DFT results

r2SCAN gives M'-LuTaO4 a net magnetic moment of 0.00 μB/atom.
r2SCAN gives Sr3V2O8 [R-3c] a net magnetic moment of 0.00 μB/atom.
r2SCAN gives ScCoGe [P4/nmm] a net magnetic moment of 0.00 μB/atom.
r2SCAN+rVV10 gives Cs2TlInBr6 [P21/c] a net magnetic moment of 0.00 μB/atom.
r2SCAN predicts that SrIrO3 [P6322] (remark: the magnetic order is undecided) has a net magnetic moment of 0.00 μB/atom.
r2SCAN gives MgCl2 [P42/mnm] a net magnetic moment of 0.00 μB/atom.
r2SCAN gives ZnAl2Ge3Te3 [C2/m] a net magnetic moment of 0.00 μB/atom.
r2SCAN0 predicts that PbSc7In7ZrF48 [P1] has a net magnetic moment of 0.00 μB/atom.